Simulation summary

rev-vdW-DF2 predicts that the band of the Si-H stretch of SiH bonded to Ge and two Si (one mode per cell) beside the reacting site before the step SiH3CH3(g) → SiH2CH3* + H* (at two bonded surface atoms (bare Ge and bare Ge)) on otherwise hydrogen-covered silicon (110) face (computational cell 1.3 nm² in area) (remark: not checked against measurements) has an I_IR per cell (E ⊥ surface) of 10 km/mol.

GGA-PBEsol predicts that the band of the O-H stretch of OH bonded to two Al (2 modes per cell) at the reacting site after the step O-H* + O-SiMe2(NMe2)* → (O)2SiMe2* + HNMe2 (earlier: SiMe2(NMe2)2 binds at O-H and loses NMe2 as HNMe2) on hydroxylated α-Al₂O₃(0001) (15.3 bridging OH/nm²) (computational cell 1.4 nm² in area) (remark: not checked against measurements; the product may have lower forms; rough, from few k-points) has an integrated IR absorption intensity per cell, summed over both in-plane polarisations of 7.9 km/mol.